Calculated properties

At the r2SCAN+rVV10 level, ZnBeTe2 (space group I-42d, No. 122) shows a calculated minimum direct band gap of 2.41 eV. According to DFT-r2SCAN, KAg2PS4 (space group I-42m, No. 121) has a calculated minimum direct band gap of 2.08 eV.